Computed values

Within binary-encounter-Bethe (BEB) theory on G0W0 levels//ωB97X-D3(BJ), gaseous SiF3(NCO) (name: trifluoro(isocyanato)silane) (remark: not checked against measurements) is found to have a total electron-impact ionization cross section at 15 eV of 0.249 Å², a total electron-impact ionization cross section at 20 eV of 1.38 Å², a total electron-impact ionization cross section at 30 eV of 4.43 Å², a total electron-impact ionization cross section at 50 eV of 7.76 Å², a total electron-impact ionization cross section at 70 eV of 9.12 Å² and a total electron-impact ionization cross section at 100 eV of 9.67 Å².